[LAK on r2SCAN geometries] amorphous InGaZnO4 (cooled at 3 K/ps), In atom (bonded to 6 O; 3.35 Å from the defect) at an O vacancy holding two H (charge 0; as two H on metals; the missing O was bonded to 2 In, 1 Ga and 1 Zn; nearest metals Ga at 1.7 Å, Zn at 2.0 Å, In at 2.2 Å, In at 2.6 Å and Zn at 3.3 Å) (remark: such values missed their lab check, which had only other elements; a learned potential made the glass): ¹¹⁵In quadrupolar coupling constant C_Q = 360 MHz